Formula & Space group & Functional & Energy of formation [eV per atom] \\
\hline
SnSiTe & P4/nmm, No. 129 & PBE+D3(BJ) & 0.11 \\